HISS run on threefold-coordinated In atom (two P neighbors, one O neighbor, one dangling bond) near the Al₂O₃/In-terminated InP(001) interface, 0.4 Å into the InP from interface 2, the lower cation-terminated (001) face of InP against Al2O3, total charge +1, reaction: In-H + H on an anion → bare In + H2 (remark: one path at one site in one model; the atom ends bonded to another, not bare; not checked against measurements) finished: product-state energy referenced to the neutral dangling bond alone, gaseous H₂ and a hole at the valence band edge of InP = -1.81 eV